Computed values

Calculations on the oxygen-nitrogen pair ($\mathrm{O_{As}}$–$\mathrm{N_{As}}$) in zinc-blende GaAs (charge 0, spin 1/2, about Cs symmetry, nucleus: Ga with 1 N at 2.03 Å and 3 As at 2.48 to 2.50 Å, 3.38 Å from the atom with the most spin) with HSE06 (remark: this charge is never the stable one) yield a spin density integrated over the atom's Voronoi cell of 0.014 electrons, a s-projected spin magnetization within the atom's PAW sphere of 0.005 electrons, a l = 1 component of the spin population in the atom's PAW sphere of 0.009 electrons and an atomic d spin population ρ$_{d}$ (PAW sphere) of 0.003 electrons. Calculations on Si on La's site next to interstitial O in hexagonal La2O3 (P-3m1) (charge +2, spin 1/2, about Cs symmetry, nucleus: Si with 4 O at 1.65 to 1.68 Å, part of the defect, 2.96 Å from the atom with the most spin) with PBEsol on HSE06 geometries (remark: the isotropic part lacks core polarization) yield a Si-29 contact hyperfine constant of 1.64 MHz and an anisotropic ²⁹Si hyperfine constant b (A∥ = a + 2b) of -0.39 MHz. Calculations on the dissociation of adsorbed HCOOH into COOH* and H* on Rh(111) bearing 1.3 hexafluoroacetylacetonate per nm² (1.57 nm² cell, hfac: hexafluoroacetylacetonate) with harmonic transition-state theory on rev-vdW-DF2 (remark: this method missed its lab check on clean surfaces' barriers) yield a log10 k$_{fwd}$ (s⁻¹) at 200 °C of 8.4, a log10 k$_{fwd}$ (s⁻¹) at 300 °C of 9.1, a log10 k$_{fwd}$ (s⁻¹) at 400 °C of 9.6 and a log₁₀(k_−1/s⁻¹), reverse step, per site with θ = 1 for each reacting adsorbate, T = 300 °C of 3.3. With binary-encounter-Bethe (BEB) theory on G0W0 levels//ωB97X-D3(BJ), we obtain for gaseous In(OAc) (name: (acetato)indium) (remark: not checked against measurements) a σ$_{ion}$ (total, electron impact, 10 eV) of 0.145 Å², a σ$_{ion}$ (total, electron impact, 12 eV) of 0.659 Å², a σ$_{ion}$ (total, electron impact, 15 eV) of 1.80 Å², a σ$_{ion}$ (total, electron impact, 20 eV) of 4.21 Å², a σ$_{ion}$ (total, electron impact, 30 eV) of 7.81 Å² and a σ$_{ion}$ (total, electron impact, 50 eV) of 11.3 Å². Calculations on wurtzite AlN with 16.7% Fe on the cation sublattice (stress-free, single Al$_{40}$Fe$_{8}$N$_{48}$ special quasirandom structure, collective polarization reversal through the hexagonal-BN-like intermediate) with r²SCAN+rVV10 (remark: this method missed its lab check; an electronic state is unsure; real films switch at far lower fields) yield an intrinsic E$_{c}$ from the steepest slope of the path (forward) of 29.4 MV/cm and a backward-switching intrinsic E$_{c}$, from the steepest gradient of the energy–polarization path of 29.3 MV/cm. With r²SCAN, we obtain for Cu at the Σ11 (113)[1$\bar{1}$0] STGB of Al (fcc) (occupying Al lattice sites, 7.56 solutes per nm²) (remark: the solute changed the boundary's structure) a shortest Cu–Al interatomic distance of 2.57 Å, a nearest-neighbour Cu–Cu spacing (minimum) of 2.82 Å and an increase in normal expansion over the pure, solute-free grain boundary of -0.32 Å. Calculations on Si on Al's site next to Te on As's site in zinc-blende AlAs (F-43m) (charge 0, C3v symmetry, local vibrational mode: the highest of 3, 2-fold degenerate, in a phonon gap) with HSE06 at r²SCAN's lattice (remark: its lab check passed, but had no case like this) yield an ω$_{harm}$ (64-site cell, 1 k-point) of 328 1/cm. With HISS, we obtain for O vacancy in amorphous In–Ga–Zn–O with a cation ratio In:Ga:Zn of 5:1:3 (Fermi energy at E$_{C}$, chemical potential set by ½O$_{2}$) (remark: a learned potential made the glass; not checked against measurements) a standard deviation over samples of the formation energy at the most stable site, charge +2 of 0.26 eV. Calculations on a Hf atom (in C2H7Cl2HfN2; bonded to 2 N and 2 Cl, and to 2 O of the surface) of the adsorbed product of the step O-HfCl3* + Me2NNH2 → O-HfCl2(NHNMe2)* + HCl (earlier: HfCl4 binds at O-H and loses Cl as HCl) on silanol-terminated SiO$_{2}$ (α-cristobalite, (101) face) with 4.9 single ≡Si–OH sites per nm² (adsorbed at a surface density of 0.61 × 10¹⁴ per cm²) with HSE06 ΔSCF on r²SCAN+rVV10 geometries (remark: its lab check passed, but had no case like this; its calibration, in a metal, may not carry over; the product may have lower forms; less sure for a transition metal in a compound) yield a Hf 4f7/2 binding energy (referenced to the vacuum level of the adsorbate-free surface, calibrated to one measured line) of 22.34 eV. With GGA-PBEsol, we obtain for W in place of Sc at the Σ = 3 (112) symmetric tilt grain boundary (tilt axis [1$\bar{1}$0]) in L1_2 Al$_{3}$Sc (Γ = 1/1.64 atoms/nm²) (remark: not checked against measurements; the cut leaves faces that lie above the crystal's plain ones) a Rice-Wang embrittlement energy per solute atom, signed negative for embrittlers and positive for cohesion enhancers, solute not redistributed after cleavage of 0.92 eV. Calculations on the magnesium-hafnium pair ($\mathrm{Mg_{In}}$–$\mathrm{Hf_{In}}$) in bixbyite In$_{2}$O$_{3}$ (charge +1, spin 1/2, on the In site with 6 O at a mean 2.18 Å and the In site with 6 O at a mean 2.19 Å, about C1 symmetry, nucleus: In with 6 O at 2.13 to 2.19 Å, 2.19 Å from the atom with the most spin) with HSE06 (remark: the isotropic part lacks core polarization) yield an indium-115 isotropic HFC constant of -160 MHz and an anisotropic ¹¹⁵In hyperfine interaction constant b (A∥ = a + 2b) of -4.02 MHz. With r²SCAN+rVV10, we obtain for an F atom (bonded to Ta; F-Ta 1.85 Å; one of 2 alike) of intact adsorbed TaF5 on Ir(111), with a quarter layer of O in fcc hollows (2×2) (coverage 0.98 per nm²) (remark: a bond of the surface opens) a height h above the top non-H atom of the adsorbate-free slab of 3.1 Å.